{"formula": "Si27Sr10.3B5.6O25.7N31.4 glass", "xc": "r²SCAN with HSE06's shift", "remark": "a learned potential made the glass", "theoretical band gap energy by the Tauc method [eV]": 4.699, "n(633 nm)": 1.811}
{"formula": "Nb17.9Ti12.4O69.7 glass", "xc": "r²SCAN with HSE06's shift", "remark": "a learned potential made the glass", "theoretical band gap energy by the Tauc method [eV]": 4.126, "n(633 nm)": 2.277}
{"formula": "Al23.9Ge8.1P2.9Si1.8O63.2 glass", "xc": "r²SCAN with HSE06's shift", "remark": "a learned potential made the glass", "theoretical band gap energy by the Tauc method [eV]": 5.475, "n(633 nm)": 1.666}
{"formula": "(Zr0.59Hf0.35Ti0.06)O2 glass", "xc": "r²SCAN with HSE06's shift", "remark": "a learned potential made the glass", "theoretical band gap energy by the Tauc method [eV]": 4.639, "n(633 nm)": 2.168}
{"formula": "Sn21.3In6.6W4.9O67.2 glass", "xc": "r²SCAN with HSE06's shift", "remark": "a learned potential made the glass", "theoretical band gap energy by the Tauc method [eV]": 2.972, "n(633 nm)": 2.061}
{"formula": "B26.2Li11.1Y7.1O55.6 glass", "xc": "r²SCAN with HSE06's shift", "remark": "a learned potential made the glass", "theoretical band gap energy by the Tauc method [eV]": 6.775, "n(633 nm)": 1.659}
{"formula": "germanium-arsenic-selenium glass (18 at.% Ge, 27 at.% As and 55 at.% Se)", "xc": "r²SCAN with HSE06's shift", "remark": "a learned potential made the glass; this method failed a lab check: Tauc gap, between like materials", "theoretical band gap energy by the Tauc method [eV]": 1.473}
{"formula": "amorphous Si57Mg43 oxide", "xc": "r²SCAN with HSE06's shift", "remark": "a learned potential made the glass", "theoretical band gap energy by the Tauc method [eV]": 5.896, "n(633 nm)": 1.569}
{"formula": "silicon-selenium glass (5 at.% Si and 95 at.% Se)", "xc": "r²SCAN with HSE06's shift", "remark": "a learned potential made the glass; this method failed a lab check: Tauc gap, between like materials", "theoretical band gap energy by the Tauc method [eV]": 1.471}
{"formula": "(Hf0.87Si0.13)O2 glass", "xc": "r²SCAN with HSE06's shift", "remark": "a learned potential made the glass", "theoretical band gap energy by the Tauc method [eV]": 5.591, "n(633 nm)": 2.036}
{"formula": "Si30.3Zn4.5O65.2 glass", "xc": "r²SCAN with HSE06's shift", "remark": "a learned potential made the glass", "theoretical band gap energy by the Tauc method [eV]": 5.698, "n(633 nm)": 1.499}
{"formula": "amorphous Ge30Se42Te28", "xc": "r²SCAN with HSE06's shift", "remark": "a learned potential made the glass; this method failed a lab check: Tauc gap, between like materials", "theoretical band gap energy by the Tauc method [eV]": 0.977}
{"formula": "germanium-tellurium-selenium glass (31 at.% Ge, 17 at.% Te and 52 at.% Se)", "xc": "r²SCAN with HSE06's shift", "remark": "a learned potential made the glass; this method failed a lab check: Tauc gap, between like materials", "theoretical band gap energy by the Tauc method [eV]": 1.199}
{"formula": "Si37.6Al2.4O22.2N37.8 glass", "xc": "r²SCAN with HSE06's shift", "remark": "a learned potential made the glass", "theoretical band gap energy by the Tauc method [eV]": 5.060, "n(633 nm)": 1.872}
{"formula": "germanium-tellurium-selenium glass (39 at.% Ge, 39 at.% Te and 22 at.% Se)", "xc": "r²SCAN with HSE06's shift", "remark": "a learned potential made the glass; this method failed a lab check: Tauc gap, between like materials", "theoretical band gap energy by the Tauc method [eV]": 0.621}
{"formula": "amorphous Ge36Se37Te27", "xc": "r²SCAN with HSE06's shift", "remark": "a learned potential made the glass; this method failed a lab check: Tauc gap, between like materials", "theoretical band gap energy by the Tauc method [eV]": 0.907}